compound	space group	theory	density of states within about 0.2 eV of the Fermi level [states/eV per atom]	spin polarisation near the Fermi level [%]	largest spin moment on one atom [μB]
FeBiLa2O6	P-6m2	PBE	0.295	0.72	3.438